Simulation summary

InCuH2O2 (space group P-4m2) (at 2 GPa) was studied in r2SCAN+rVV10 (remark: doubtful), where its mean density of states in a window of roughly ±0.2 eV centred on E<sub>F</sub> equals 0.080 states/eV per atom.

In experiments on VPO5 (phase not stated), the formation enthalpy is -1658.5 kJ/mol, or -2.4556 eV/atom (298 K). Within GGA-PBE, monoclinic VPO<sub>5</sub> (space group C2/m) (remark: doubtful: it includes the strain energy of another functional's geometry) is found to have a ΔH<sub>f</sub> of -2.14 eV per atom.